{"formula": "Cs2LaCuBr6", "sg": "Fm-3m", "xc": "r²SCAN", "D_calc [g/cm3]": 4.47, "cohesive energy [eV atom⁻¹]": 3.51}
{"formula": "CdIn2S4", "sg": "Fd-3m", "xc": "r²SCAN", "D_calc [g/cm3]": 4.80, "formation energy ΔEcp relative to the most competing phases [meV atom⁻¹]": -35, "cohesive energy [eV atom⁻¹]": 3.34, "lab value": "density 4.93 g/cm³ (spinel)"}